Relaxed structures from a DFT study of the gas-phase abstraction Si(CH3)3(N(CH3)2) + Cl → Si(CH2)(CH3)2(N(CH3)2) + HCl

They can include metastable forms and fragments. Learned potentials proposed many of the starting structures.

The reactants' complex (5 C, 1 Cl, 15 H, 1 N and 1 Si atoms, doublet), relaxed in ωB97X-D3(BJ):
23
pbc="F F F"
C 1.103 -1.614 0.916
H 1.806 -0.909 1.376
H 1.579 -2.084 0.036
H 0.866 -2.393 1.655
N -0.116 -0.919 0.529
C -1.175 -1.809 0.078
H -1.36 -2.581 0.838
H -2.103 -1.243 -0.07
H -0.892 -2.299 -0.872
Si 0.028 0.695 -0.238
C -1.654 1.481 -0.329
H -1.546 2.502 -0.732
H -2.336 0.935 -1
H -2.11 1.543 0.669
C 1.247 1.719 0.721
H 2.272 1.324 0.651
H 1.259 2.739 0.304
H 0.958 1.777 1.78
C 0.678 0.383 -1.968
H -0.011 -0.244 -2.555
H 0.799 1.337 -2.506
H 1.662 -0.114 -1.949
Cl -0.953 -0.225 2.666
